We ran DD-RSH-CAM on Mo on Al's site in Ga7AlAs8 in F-43m (an ordered alloy) and found that its spectral width of the emission at T = 300 K (h⁺ capture, initial q = 0) is 0.24 eV. When interstitial Pt in wurtzite ZnO in P63mc is calculated with HSE (remark: a lower state may be missing; this method missed its lab check on levels), the spectral width of the emission at T = 300 K (h⁺ capture, initial q = 0) is 0.53 eV. When Mn(i) in ordered Sc0.125Al0.875N in Cm, no. 8 (ordered alloy) is calculated with HSE (remark: a lower state may be missing; this method missed its lab check on levels), the spectral width of the emission at T = 300 K (h⁺ capture, initial q = +1) is 0.53 eV. We ran DD-RSH-CAM on Au on Sb's site in stibnite Sb2S3 in Pnma (on the 4c site with 6 S neighbours at a mean 2.84 Å) (remark: a charge may not be stable) and found that its free-to-bound emission linewidth at 300 K (electron capture in charge state -1) is 0.43 eV. When Co(In) in ZnInGaO4 in R3m, no. 160 is calculated with HSE (remark: this method missed its lab check on levels), the spectral width of the emission at T = 300 K (h⁺ capture, initial q = -1) is 0.60 eV. We ran DD-RSH-CAM on interstitial Ta in Al8SbAs7 in F-43m (an ordered alloy) (remark: a lower state may be missing; this method missed its lab check on levels) and found that its spectral width of the emission at T = 300 K (h⁺ capture, initial q = +1) is 0.22 eV. We ran HSE on Mn(Si) in ZrSiO4 in I41/amd, no. 141 (remark: this method missed its lab check on levels) and found that its free-to-bound emission linewidth at 300 K (electron capture in charge state 0) is 0.91 eV. We ran HSE on Fe(La) in hexagonal La2O3 (remark: this method missed its lab check on levels) and found that its spectral width of the emission at T = 300 K (h⁺ capture, initial q = -1) is 0.79 eV. When Cr(Al) in ordered In0.25Al0.75As in P-43m, no. 215 (ordered alloy) is calculated with DD-RSH-CAM (remark: this method missed its lab check on levels), the free-to-bound emission linewidth at 300 K (electron capture in charge state 0) is 0.25 eV. We ran DD-RSH-CAM on Ag(Zr) in ordered Hf0.5Zr0.5O2 in P-1, no. 2 (ordered alloy) and found that its spectral width of the emission at T = 300 K (h⁺ capture, initial q = -3) is 0.70 eV. When vanadium (V, which isn't a vacancy) on C's site in 4H-SiC in P63mc (on the 2a site with 4 Si neighbours at a mean 1.89 Å) is calculated with HSE (remark: this method missed its lab check on levels), the spectral width of the emission at T = 300 K (h⁺ capture, initial q = 0) is 0.39 eV. When Fe(Ga) in ordered Ga0.25Al0.75P in P-43m, no. 215 (ordered alloy) is calculated with DD-RSH-CAM (remark: this method missed its lab check on levels), the free-to-bound emission linewidth at 300 K (electron capture in charge state 0) is 0.24 eV. When interstitial Fe in ferroelectric LiTaO3 in R3c is calculated with DD-RSH-CAM (remark: a lower state may be missing; the guest may have taken a host atom's site; this method missed its lab check on levels), the spectral width of the emission at T = 300 K (h⁺ capture, initial q = +2) is 0.74 eV. We ran DD-RSH-CAM on Sr(In) in ordered In0.5Al0.5P in P-4m2, no. 115 (remark: this method missed its lab check on levels) and found that its free-to-bound emission linewidth at 300 K (electron capture in charge state 0) is 0.30 eV. We ran DD-RSH-CAM on Nb(Al) in CuAu-ordered Ga0.5Al0.5As (ordered alloy) and found that its free-to-bound emission linewidth at 300 K (electron capture in charge state +1) is 0.20 eV. When Cr(Ge) in ordered GeSe0.25S0.75 in P-1, no. 2 (ordered alloy, Wyckoff position 2i with 2 S and 1 Se neighbors at an average distance of 2.48 Å) is calculated with HSE (remark: a charge may not be stable; this method missed its lab check on levels), the spectral width of the emission at T = 300 K (h⁺ capture, initial q = -1) is 0.31 eV. When Sb(Se) in ordered Mg0.5Zn0.5Se in P-4m2, no. 115 (ordered alloy) is calculated with DD-RSH-CAM (remark: this method missed its lab check on levels), the spectral width of the emission at T = 300 K (h⁺ capture, initial q = -1) is 0.39 eV. We ran HSE on Sc on Ge's site in rutile GeO2 in P42/mnm (remark: not checked against measurements) and found that its free-to-bound emission linewidth at 300 K (electron capture in charge state 0) is 0.72 eV. We ran HSE on Ni(i) in Al7BN8 in Cm, no. 8 (ordered alloy) (remark: a lower state may be missing; this method missed its lab check on levels) and found that its free-to-bound emission linewidth at 300 K (electron capture in charge state +1) is 0.68 eV. When Pd(Mg) in ordered Mg0.5Zn0.5O in Pmc21, no. 26 (ordered alloy) is calculated with HSE, the free-to-bound emission linewidth at 300 K (electron capture in charge state +1) is 0.62 eV. We ran DD-RSH-CAM on Pt(Al) in ordered AlSb0.75As0.25 in P-43m, no. 215 (ordered alloy) and found that its spectral width of the emission at T = 300 K (h⁺ capture, initial q = -1) is 0.22 eV. We ran HSE on N(i) in rhombohedral LaAlO3 in R-3c, no. 167 (remark: a lower state may be missing; this method missed its lab check on levels) and found that its free-to-bound emission linewidth at 300 K (electron capture in charge state 0) is 0.81 eV. When Pd(Hf) in 1T-HfS2 in P-3m1, no. 164 is calculated with HSE (remark: a lower state may be missing), the spectral width of the emission at T = 300 K (h⁺ capture, initial q = -1) is 0.45 eV. We ran DD-RSH-CAM on Fe(i) in wurtzite BeO (remark: a lower state may be missing; the guest may have taken a host atom's site; this method missed its lab check on levels) and found that its spectral width of the emission at T = 300 K (h⁺ capture, initial q = +1) is 0.92 eV.